Calculations on TiOBr (Pmmn) with PBE yield a formation energy from the elements of -2.1 eV/atom.
With r2SCAN+U, we obtain for PuCrO3 (Pnma) a D_calc of 9.97 g/cm^3 and an energy relative to competing phases of -11 meV per atom. When it is measured, the density is 9.727 g/cm³ (perovskite, from unit-cell volume).
With r²SCAN, we obtain for CeRaO3 (R-3c) an atomic volume of 18 Å³ per atom.
With r2SCAN+U, we obtain for Ti2KF7 (P4/m) an atomic volume of 16 Å³ per atom.
With r²SCAN, we obtain for Ir2LaP2 (P4/nmm) an incompressibility of 186 GPa.
With r²SCAN, we obtain for AlLi4RbO4 (C222_1) an atomic volume of 11 Å³ per atom.
Calculations on AgBaO2 (P4/mmm) with r²SCAN yield a ΔE for O2 release of 1.36 eV per molecule and a weight fraction released as O2 in the first step of 2.9 %.
Calculations on KI3 (potassium triiodide) (C2/m) with PBE yield a calculated direct gap Eg^dir of 1.60 eV.
Calculations on UScO4 (I4_1/amd) with PBEsol yield an atomic volume of 11 Å³ per atom.
With r²SCAN, we obtain for RhBe3N3 (P6_3/mmc) a magnetization M of 0.0 μB/atom.
Calculations on TiZrRa2O6 (P4mm) with r2SCANh yield a formation energy from the elements of -3.4 eV/atom.
With r2SCAN+rVV10, we obtain for CrSCl (chromium sulfide chloride) (Pmmn) an atomic volume of 20 Å³ per atom.